Computed values

Calculations on a bilayer of GaSe-type GaInS2 (S-In-Ga-S from the bottom) on ZrS2 in AbC AccA stacking (sites lettered from the bottom, anions in capitals, strained to a common lattice) with rev-vdW-DF2 with spin-orbit coupling (remark: not checked against measurements) yield a valence band maximum with respect to the top-side vacuum level, at 0.24 of the Γ→K distance of -6.207 eV, a layer-projected weight of the valence band maximum (VBM) on layer 1 from the bottom of 34 %, a layer-projected weight of the valence band maximum (VBM) on layer 2 from the bottom of 66 %, a CB edge position (M point) vs. top vacuum level of -5.088 eV, a projected weight of the lowest-energy conduction band state on layer 1 from the bottom of 99 % and a projected weight of the lowest-energy conduction band state on layer 2 from the bottom of 1 %. Calculations on the band of the twist of SiH2 bonded to Cl and O (one mode per cell) at the reacting site after the step O-SiMe3* + SiH2Cl2 → O-SiH2Cl* + SiMe3Cl (earlier: SiMe3(NMe2) binds at O-H and loses NMe2 as HNMe2) on (101)-oriented alpha-cristobalite SiO2 with 4.9 Q3 Si-OH surface sites per nm² (1.6 nm² cell) with r2SCAN+rVV10 (remark: the product may have lower forms) yield a participation of the named motion in the band of 59 %. With rev-vdW-DF2//r2SCAN+rVV10, we obtain for the reaction La* + 3 F* + 2 Hdmae(g) → La vacancy + LaF(dmae)2(g) + 2 HF(g) (dmae = 2-dimethylaminoethoxide) at a top La atom (originally bonded to 9 F) on LaF3(0001) slab (1.33 nm² cell) (remark: r2SCAN+rVV10 missed its lab check on which materials etch) a ΔE_rxn per atom removed (overall reaction) of 5.62 eV. With r2SCAN on r2SCAN+rVV10 geometries, we obtain for an F atom (bonded to 3 In of the surface) of reacted ClF3 (split into ClF2 (on In and O) and F (on In)) on clean bixbyite In2O3(111) surface (coverage 0.56 per nm²) (remark: other products may be lower) a ground-state partial charge on F from Bader analysis of -0.78 e, a final-state partial charge on F from Bader analysis, including the charge of the core hole of -0.05 e and a core-hole-induced increase in the adsorbate's Bader electron count (overestimates CT) of 0.23. With DFT (LDA), we obtain for polar orthorhombic (Pca21) ZrO2 with Y on 3.12% of the cation sites and H on 1.56% of the anion sites (stress-free, one quasi-random Zr31YO63H cell, uniform polarization reversal through the tetragonal structure) (remark: the same calculation in r2SCAN+rVV10 missed its lab check; real films switch at far lower fields) a forward intrinsic coercive field (maximum-slope estimate from the switching path) of 9.4 MV/cm and an intrinsic coercive field from the maximum slope of the switching path, backward of 9.3 MV/cm. Calculations on Si on Ga's site next to Zn on Ga's site in zinc-blende GaP (F-43m) (charge 0, Cs symmetry) with PBEsol at r2SCAN's lattice yield an average distance between the defect Si and its 4 neighbouring P atoms in a supercell of 64 lattice sites sampled at a single k-point of 2.291 angstrom. Calculations on the gas-phase abstraction by CH3 from Rh(N,N'-dimethylacetamidinate)(CO)2, giving Rh(CH3NC(CH2)NCH3)(CO)2 + CH4 (Me-amd: N,N'-dimethylacetamidinate) with transition-state theory with Eckart tunneling on r2SCAN-D4//ωB97X-D3(BJ) (remark: not checked against measurements) yield a log10 k_HPL at 100 °C (k in cm³/molecule/s) of -16.5, a log10 k_HPL at 200 °C (k in cm³/molecule/s) of -16.0, a log10 k_HPL at 300 °C (k in cm³/molecule/s) of -15.6 and a log10 k_HPL at 400 °C (k in cm³/molecule/s) of -15.3. Calculations on a V_O–F pair near the Al2O3/GaN(0001) heterointerface (4.8 Å into the amorphous Al2O3 from interface 1, the Ga face, (0001), of GaN against Al2O3) with HISS (remark: one site in one model; a lower state of another sort isn't counted; a lower structure may be missing; not checked against measurements) yield an energy change upon passivation, with atoms supplied by or released as F2 molecules and the Fermi energy at the center of the GaN bandgap (negative when exothermic) of -5.93 eV and a reaction energy of passivation by HF with 1/2 H2 released (negative if exothermic), E_F at mid-gap of GaN of -2.89 eV. Calculations on the reaction CHCHCCHCO* → CHCHCCHC* + O* on Ir(100) with rev-vdW-DF2 (remark: not checked against measurements) yield a ΔE_r (each adsorbed species calculated separately) of 0.20 eV. With r2SCAN+rVV10//rev-vdW-DF2, we obtain for Rh(CH2CHCHCH2)Cp adsorbed on Rh(211) precovered with 7.9 O per nm² (1.78 nm² cell) (remark: the same calculation in rev-vdW-DF2 missed its lab check on clean surfaces; the slab's lower magnetic state isn't used) a formation energy (against Rh(CH2CHCHCH2)Cp(g)) of -2.33 eV and a change in adsorption energy relative to the clean surface (positive = weaker binding) of 2.05 eV. Calculations on a Cd_Si center in 4H-SiC (4H polytype, charge +1, spin 3/2, on the hexagonal site of Si, about C3v symmetry, nucleus: C with 3 Si at 1.86 Å and 1 Cd at 2.18 Å, with the most spin, mean of 4 alike) with PBEsol on HSE06 geometries yield an isotropic HFCC for ¹³C of 7.51 MHz, a dipolar ¹³C hyperfine coupling constant T (A∥ = a_iso + 2T) of 9.34 MHz and a spin density integrated over the atom's Voronoi cell of 0.347 electrons. Calculations on polar orthorhombic (Pca21) Hf0.5Zr0.5O2 ((011) film at +3% biaxial strain, one quasi-random Hf16Zr16O64 cell, uniform polarization reversal with the polar and spacer layers swapping roles) with DFT (LDA) (remark: not checked against measurements; the band's highest image may be no saddle) yield a switching barrier E_b of 51.1 meV per formula unit.